[r²SCAN-D4/SMD//B3LYP-D4 with no outer waters] aqueous equilibrium [Al(C3H2O4)2(H2O)2]⁻ + C3H2O4²⁻ ⇌ [Al(C3H2O4)3]³⁻ + 2 H2O, ligand, in any protonation state: malonate (remark: the same calculation in ωB97M-V/SMD missed its lab check; the method's mean absolute error on like measurements is 10.1 log units): log stability constant (log₁₀ K) at 25 °C = 12.5
[LC-ωPBE-D3(BJ)/SMD//B3LYP-D4 with no outer waters] the aqueous equilibrium [Hg(C2H8N2)(H2O)3]²⁺ + C2H8N2 ⇌ [Hg(C2H8N2)2]²⁺ + 3 H2O, ligand, in any protonation state: ethylenediamine (remark: the same calculation in ωB97M-V/SMD missed its lab check; the method's mean absolute error on like measurements is 10.4 log units): log stability constant (log₁₀ K) at 25 °C = 19.9
[DLPNO-CCSD(T)/CBS//B3LYP-D4 plus ωB97M-V/SMD solvation with no outer waters] aqueous equilibrium [Cu(C2H3O2)2]⁻ + C2H3O2⁻ ⇌ [Cu(C2H3O2)3]²⁻, ligand, in any protonation state: acetate (remark: the same calculation in ωB97M-V/SMD missed its lab check; the method's mean absolute error on like measurements is 9.5 log units): log stability constant (log₁₀ K) at 25 °C = -7.4
[ωB97M-V/SMD//B3LYP-D4 with no outer waters] aqueous complexation of [Sn(C2H9N2)(OH)(H2O)3]²⁺ by C2H8N2 yielding [Sn(C2H8N2)(C2H9N2)(OH)]²⁺ + 3 H2O, ligand, in any protonation state: ethylenediamine (remark: this method missed its lab check; the method's mean absolute error on like measurements is 9.3 log units): log stability constant (log₁₀ K) at 25 °C = 10.9, standard Gibbs free energy of reaction at 25 °C = -62.0 kJ mol⁻¹